LAK ΔSCF on r2SCAN geometries gives a Ga atom (neighbours O at 1.84, 1.85 and 1.89 Å; H at 1.58 Å; nearest metal Zn at 3.01 Å; 1.58 Å from the defect) at an O vacancy holding one H (charge -1; as H on metal; the missing O was bonded to 2 In and 1 Ga; nearest metals Ga at 2.0 Å, In at 2.6 Å, In at 2.9 Å, Ga at 2.9 Å and Zn at 3.3 Å) in amorphous InGaZnO4 of low density (5.53 g/cm³) (remark: not checked against measurements; a learned potential made the glass; metals trap two of the electrons, and in HSE06 such forms are almost never as stable as charge +1; without the cell's charged background, about 0.2 eV higher per unit of positive charge) a Ga 2p chemical shift in binding energy, referenced to the average of all Ga sites in the defect-free film of -0.31 eV.